Calculated properties

PET-OMat-S (machine-learned potential) gives a Sb atom occupying a Te lattice site (next to 1 Ti and 2 V) in a sheet of titanium vanadium telluride (TiVTe4) (1 out of 24) a substitution energy E_sub of 1.07 eV. WC gives a (110) film of LiSi2N3 (about 9 Å thick (on the ordered crystal's own axes), with Ag for the outermost Li) a calculated E_g^dir of 2.689 eV.